DFT results

HfNb2O7 (R-3m) by PBE -> calculated direct band gap 3.67 eV